DFT results

## CdZn2O3 (Cc)
AMSET without the carriers' screening of phonons (r2SCAN's bands fitted to HSE06's, with spin-orbit coupling) results
polar optical phonon (POP) fraction of intrinsic electron scattering at 600 K: 86 %
AMSET n-type PF_best/PF_worst at 600 K and the optimal doping for the best axis: 1.0
peak n-type thermoelectric power factor S²σ at 600 K along the most favorable axis, from AMSET: 3.4 μW/(cm K²)
electrical conductivity at an electron concentration of 10¹⁹ cm⁻³ and 600 K (AMSET): 87 S/cm
AMSET-calculated mobility at 600 K for an electron concentration of 10¹⁹ cm⁻³: 54 cm²/(V s)

## Bi2TeSe2 (Pnma), (100)-oriented surface
r2SCAN+rVV10 results
surface formation energy: 0.2 J/m²

## Hf-Pd-Au compound Hf2Pd2Au (I4/mmm)
r2SCAN results
shear modulus G: 56 GPa
modulus of elasticity in tension: 152 GPa

## scandium zinc nitride (Sc2ZnN) (Cmcm)
r2SCAN results
mass density: 4.67 g/cm^3
energy relative to competing phases: 56 meV/atom
cohesive energy (E_coh): 4.82 eV atom⁻¹
DOS at E_F: 0.44 per eV per atom

## holmium cobalt carbide (Ho2CoC) (P21/m)
r2SCAN results
B_0: 97 GPa

## strontium phosphide (SrP) (P-62m)
strained cells' levels (r2SCAN, without spin-orbit coupling) results
electron deformation potential: 3.8 eV

## Sc6Ni2Si (P-62m)
r2SCAN results
remark: the magnetic order is undecided
magnetic moment per atom: 0.2 μ_B/atom

## Y5Mg4Ru4 (I4/m)
r2SCAN results
calculated energy gap: 0.0 eV